Simulation summary

SrCaZnSb2 (No. 36); r2SCAN+rVV10 and r2SCAN; elastic constant C44: 18.5 GPa; elastic constant C55: 32.9 GPa; elastic constant C66: 42.8 GPa
La2O2(SeO3) (No. 7); r²SCAN; elastic constant C46: -8.7 GPa
Sr2InAlS5 (Cmc21); r²SCAN; elastic constant C11: 120 GPa; elastic constant C12: 39.7 GPa; elastic constant C13: 27.5 GPa; elastic constant C22: 53.3 GPa; elastic constant C23: 48.8 GPa; elastic constant C33: 64.7 GPa
Bi2NiAlO6 (No. 146); r2SCAN+U and HSE06; elastic constant C15: -3.5 GPa
rubidium triborate (RbB3O5) (No. 19); r²SCAN; elastic constant C44: 34.8 GPa; elastic constant C55: 17.5 GPa; elastic constant C66: 16.4 GPa
YBiCu2O2S2 (No. 99); r²SCAN; elastic constant C11: 189 GPa; elastic constant C12: 65.0 GPa; elastic constant C13: 65.1 GPa; elastic constant C33: 122 GPa; elastic constant C44: 32.9 GPa; elastic constant C66: 49.0 GPa
kesterite CZGeS (No. 82); r²SCAN; elastic constant C16: -0.5 GPa
Ca2MgSbAs (Cmc21); r2SCAN+rVV10 and r2SCAN; elastic constant C44: 21.4 GPa; elastic constant C55: 37.6 GPa; elastic constant C66: 34.5 GPa
KBPO4F (Cc); r²SCAN; elastic constant C44: 21.6 GPa; elastic constant C55: 21.4 GPa; elastic constant C66: 45.1 GPa; elastic constant C15: 1.8 GPa; elastic constant C25: -0.3 GPa; elastic constant C35: 1.2 GPa
HgBeTe2 (Pmc21); r2SCAN+rVV10 and r2SCAN; elastic constant C44: 20.1 GPa; elastic constant C55: 19.4 GPa; elastic constant C66: 20.4 GPa
La2NTeF (No. 119); r²SCAN; elastic constant C11: 148 GPa; elastic constant C12: 34.1 GPa; elastic constant C13: 37.5 GPa; elastic constant C33: 102 GPa; elastic constant C44: 18.3 GPa; elastic constant C66: 42.4 GPa
Rb2LiPO4 (Cmc21); r²SCAN; elastic constant C44: 10.2 GPa; elastic constant C55: 10.0 GPa; elastic constant C66: 9.9 GPa
MgMn3Te4 (No. 115); r2SCAN+rVV10 and PBEsol+U; elastic constant C11: 59.9 GPa; elastic constant C12: 27.4 GPa; elastic constant C13: 36.6 GPa; elastic constant C33: 51.8 GPa; elastic constant C44: 16.4 GPa; elastic constant C66: 7.7 GPa
Nb4Co5As5 (No. 82); r²SCAN; elastic constant C16: -2.0 GPa
NaCaBe2(BO3)2F (No. 9); r²SCAN; elastic constant C44: 37.1 GPa; elastic constant C55: 34.5 GPa; elastic constant C66: 86.2 GPa; elastic constant C15: -1.6 GPa; elastic constant C25: 8.5 GPa; elastic constant C35: -0.1 GPa
SrBiO2(NO3) (No. 8); r²SCAN; elastic constant C44: 19.6 GPa; elastic constant C55: 17.1 GPa; elastic constant C66: 19.4 GPa; elastic constant C15: 3.5 GPa; elastic constant C25: -0.1 GPa; elastic constant C35: -1.6 GPa
calcium D-gluconate (C12H22CaO14) (No. 5); r2SCAN+rVV10 and r2SCAN; elastic constant C44: 6.9 GPa; elastic constant C55: 7.2 GPa; elastic constant C66: 21.3 GPa; elastic constant C15: -4.5 GPa; elastic constant C25: -1.2 GPa; elastic constant C35: -4.9 GPa
Y4C3 (No. 220); r²SCAN; elastic constant C11: 114 GPa; elastic constant C12: 65.6 GPa; elastic constant C44: 30.9 GPa
Sn2IF3 (C2221); r²SCAN; elastic constant C44: 9.7 GPa; elastic constant C55: 13.2 GPa; elastic constant C66: 9.5 GPa
AgMg3(CO3)4 (No. 5); r2SCAN and HSE06; elastic constant C11: 151 GPa; elastic constant C12: 83.9 GPa; elastic constant C13: 83.1 GPa; elastic constant C22: 220 GPa; elastic constant C23: 50.1 GPa; elastic constant C33: 184 GPa
Ba2HfZrN4 (P4mm); r²SCAN; elastic constant C11: 168 GPa; elastic constant C12: 121 GPa; elastic constant C13: 73.6 GPa; elastic constant C33: 138 GPa; elastic constant C44: 36.1 GPa; elastic constant C66: 106 GPa
MgHg2S3 (No. 36); r2SCAN+rVV10 and r2SCAN; elastic constant C44: 13.3 GPa; elastic constant C55: 12.5 GPa; elastic constant C66: 14.4 GPa
Ag4CdGe2S7 (No. 9); r²SCAN; elastic constant C46: 0.6 GPa
SrGe3S4 (No. 6); r²SCAN; elastic constant C11: 56.8 GPa; elastic constant C12: 37.3 GPa; elastic constant C13: 19.9 GPa; elastic constant C22: 85.8 GPa; elastic constant C23: 17.1 GPa; elastic constant C33: 77.2 GPa